Calculated properties

When K4BaV2S8 (potassium barium vanadium sulfide) [Ibam, No. 72] is calculated with r²SCAN+rVV10, the nearest neighbours (V–S) is 2.13 Å, the nearest neighbours (Ba–S) is 3.17 Å and the nearest neighbours (K–S) is 3.17 Å.
We ran DFT (r2SCAN) on Ca5Cu2Ag [I4/mcm] and found that its nearest neighbours (Cu–Cu) is 2.43 Å, its nearest neighbours (Ca–Cu) is 3.06 Å and its nearest neighbours (Ca–Ag) is 3.29 Å.
We ran DFT (r2SCAN) on V2Co2Ir2ZnAl [P-4m2] and found that its nearest neighbours (Ir–Al) is 2.53 Å, its nearest neighbours (V–Ir) is 2.53 Å, its nearest neighbours (Co–Zn) is 2.54 Å and its nearest neighbours (V–Co) is 2.54 Å.
When Ba2Au6GaSi (barium gold gallium silicide) [Fm-3m, No. 225] is calculated with DFT (r2SCAN), the nearest neighbours (Au–Si) is 2.45 Å, the nearest neighbours (Au–Ga) is 2.54 Å and the nearest neighbours (Ba–Au) is 3.52 Å.
When LaCePr2N4 [P2/m] is calculated with DFT (r2SCAN), the nearest neighbours (Ce–N) is 2.52 Å, the nearest neighbours (Pr–N) is 2.59 Å and the nearest neighbours (La–N) is 2.60 Å.
When Li2MnZr6Cl15 (lithium manganese zirconium chloride) [I4/mmm, No. 139] is calculated with DFT (r2SCAN), the nearest neighbours (Mn–Zr) is 2.40 Å, the nearest neighbours (Li–Cl) is 2.56 Å and the nearest neighbours (Zr–Cl) is 2.56 Å.
We ran r²SCAN+U on Pu2O5 (plutonium oxide) [C2/c, No. 15] and found that its nearest neighbours (Pu–O) is 1.84 Å.
When SrAg4As2 (strontium silver arsenide) [P4_2/mnm, No. 136] is calculated with DFT (r2SCAN), the nearest neighbours (Ag–As) is 2.68 Å and the nearest neighbours (Sr–As) is 3.27 Å.
When CsK2SrCl5 (cesium potassium strontium chloride) [Immm, No. 71] is calculated with r²SCAN+rVV10, the nearest neighbours (Sr–Cl) is 2.72 Å, the nearest neighbours (K–Cl) is 3.03 Å and the nearest neighbours (Cs–Cl) is 3.82 Å.
When Mg8RhCu2 intermetallic [C2/m, No. 12] is calculated with DFT (r2SCAN), the nearest neighbours (Mg–Cu) is 2.65 Å and the nearest neighbours (Mg–Rh) is 2.66 Å.
When TaIr5Ga4 intermetallic [P4/mmm, No. 123] is calculated with DFT (r2SCAN), the nearest neighbours (Ir–Ga) is 2.60 Å and the nearest neighbours (Ta–Ir) is 2.82 Å.
When NaSrB5O9 [P2_1/c, No. 14] is calculated with DFT (r2SCAN), the nearest neighbours (B–O) is 1.33 Å, the nearest neighbours (Na–O) is 2.39 Å and the nearest neighbours (Sr–O) is 2.51 Å.
When La3AuS6 (lanthanum gold sulfide) [P-1, No. 2] is calculated with r²SCAN+rVV10, the nearest neighbours (Au–S) is 2.36 Å and the nearest neighbours (La–S) is 2.81 Å.
When Rb4CaU3S12 [Im-3m] is calculated with r²SCAN+rVV10, the nearest neighbours (U–S) is 2.44 Å, the nearest neighbours (Ca–S) is 2.74 Å and the nearest neighbours (Rb–S) is 3.66 Å.
When ordered Rb2Mg0.5Cd0.5Pb [C2/m, No. 12] is calculated with DFT (r2SCAN), the nearest neighbours (Mg–Pb) is 2.84 Å, the nearest neighbours (Cd–Pb) is 2.85 Å and the nearest neighbours (Rb–Pb) is 3.95 Å.
We ran DFT (r2SCAN) on CuCNH2S2 [P2_12_12_1, No. 19] and found that its nearest neighbours (N–H) is 1.01 Å, its nearest neighbours (C–N) is 1.32 Å, its nearest neighbours (C–S) is 1.72 Å and its nearest neighbours (Cu–S) is 2.26 Å.
When K6OS2 [P2_1/c, No. 14] is calculated with r²SCAN+rVV10, the nearest neighbours (K–O) is 2.49 Å and the nearest neighbours (K–S) is 3.15 Å.
We ran DFT (r2SCAN) on Ni5Pt2 intermetallic [C2/m, No. 12] and found that its nearest neighbours (Ni–Ni) is 2.44 Å and its nearest neighbours (Ni–Pt) is 2.53 Å.
We ran DFT (r2SCAN) on Y5Bi intermetallic [Cmmm, No. 65] and found that its nearest neighbours (Y–Y) is 3.41 Å and its nearest neighbours (Y–Bi) is 3.47 Å.
We ran DFT (r2SCAN) on CaPdSi3 (calcium palladium silicide) [I4mm, No. 107] and found that its nearest neighbours (Pd–Si) is 2.40 Å and its nearest neighbours (Ca–Si) is 3.14 Å.
We ran DFT (r2SCAN) on RbNaPbF6 (rubidium sodium lead fluoride) [P312, No. 149] and found that its nearest neighbours (Pb–F) is 2.08 Å, its nearest neighbours (Na–F) is 2.30 Å and its nearest neighbours (Rb–F) is 2.83 Å.
We ran DFT (r2SCAN) on ScFeP (scandium iron phosphide) [Pnma, No. 62] and found that its nearest neighbours (Fe–P) is 2.41 Å and its nearest neighbours (Sc–P) is 2.65 Å.
We ran DFT (r2SCAN) on CuMg(SeO4)2 [P21/c] and found that its nearest neighbours (Se–O) is 1.63 Å, its nearest neighbours (Cu–O) is 1.90 Å and its nearest neighbours (Mg–O) is 2.02 Å.
We ran DFT (r2SCAN) on NiPdCu2 intermetallic [P4/mmm, No. 123] and found that its nearest neighbours (Cu–Cu) is 2.58 Å and its nearest neighbours (Ni–Pd) is 2.58 Å.